Simulation summary

[r2SCAN] RuZr6O(1 1 -1) (P-1): E_surf = 1.76 J m-2
[r2SCAN] CuO (P42/mmc), (112) surface: E_surf = 1.17 J m-2
[r2SCAN] MgGa2GeN4 (I-42m), (103) surface: E_surf = 2.34 J m-2
[r2SCAN+rVV10] Rh3HfB(1 1 0) (Pm-3m): E_surf = 2.70 J m-2
[r2SCAN] RbCdAuS2 (Pcca), (212) surface: E_surf = 0.36 J m-2
[r2SCAN] FeV23Sc4Ge24(0 1 0) (C2): E_surf = 1.69 J m-2
[r2SCAN+rVV10] S2O5F2 (P-421c), (212) surface: E_surf = 0.12 J m-2
[r2SCAN+rVV10] BiAg3Te4(1 1 2) (I-42m): E_surf = 0.34 J m-2
[r2SCAN] PtBiTe(1 0 0) (P213): E_surf = 0.42 J m-2
[r2SCAN] OsAl31 (Pm-3m), (221) surface: E_surf = 1.09 J m-2
[r2SCAN+rVV10] AlIn2Sb3(0 0 1) (I-4m2): E_surf = 0.73 J m-2
[r2SCAN] TlO(OH) (Pmn21), (110) surface: E_surf = 0.71 J m-2